With r²SCAN, we obtain for V₂ZrCrN₄ (Pmmm, No. 47) a volume per atom of 10.0 Å³ per atom.
With SG4, we obtain for the BaCu (112̄0) surface (R3̄m, No. 166) (8.7 Å thick) a density of states within about 0.2 eV of the Fermi energy of 0.746 states/eV per atom.
Calculations on Zn2Cd4S5Se (P1) with HSE06 yield a ΔE_f of -0.83 eV/atom.
With r²SCAN, we obtain for B incorporated on the N sublattice in V₃Ga₂N (P4₁32, No. 213) (1/4 substitution) a density of states within about 0.4 eV of the Fermi energy of 0.536 states/eV per atom.
With SevenNet-l3i5 (machine-learned potential), we obtain for a neutral V vacancy (site 3 of 3) in V3Cr3Mn2 (Pmmm) (32-atom cell, from the pure elements) an E_form of 2.75 eV.
With PET-OMat-S (machine-learned potential), we obtain for MnNiP (P4/nmm) a bulk modulus K of 178 GPa.
With SOGGA, we obtain for Ca₄Au₃Bi (R3̄m, No. 166) a ΔE_f of -0.71 eV/atom.
With PET-MAD-S 1.6 (machine-learned potential), we obtain for the Nb₅V (100) surface (C2/m, No. 12) (14.5 Å thick) a specific surface energy of 2.38 J/m2.
Calculations on CaNi₄Al₈ (C2/m, No. 12) with r²SCAN-L yield a density of states within about 0.4 eV of the Fermi energy of 0.339 states/eV per atom.
With HSE06, we obtain for a (112̄0)-oriented film of Ta₂Nb₂C₃ (thickness ≈ 8 Å, indices referred to the ordered cell, Ti substituted for the outermost Ta) a density of states within about 0.2 eV of the Fermi energy of 0.337 states/eV per atom.
With vdW-DF3-opt1, we obtain for the Ag₂SiSeTe₂ (010) surface (Cmc2₁, No. 36) (11.1 Å thick) a computed bandgap energy of 0.80 eV.
Calculations on In3P2As (Pm) with HSE06 yield a computed widest band gap in the vicinity of the Fermi level of 0.992 eV and a computed HOMO-LUMO gap of 0.992 eV.
Calculations on the wurtzite GaP (112̄0) surface (5.7 Å thick) with GGA-PBEsol yield a valence band maximum below the vacuum level of 5.68 eV. In the lab, GaP (F-43m) shows an ionisation energy of 6.01 eV.
With LDA, we obtain for Zr₂Rh₂₅ (R3̄m, No. 166) (far configuration) (remark: doubtful: it includes the strain energy of another functional's geometry) an E(pair) − E(isolated defects) of 0.096 eV.
Calculations on Pt₂Ni₃ (Pm, No. 6) with GGA-PBEsol yield a ΔE_f of -0.03 eV/atom.
With PBEsol+DMFT, we obtain for the (110) surface of Pt5Ni4 (I4/mmm) (11.3 Å film) a computed bandgap energy of 0.00 eV.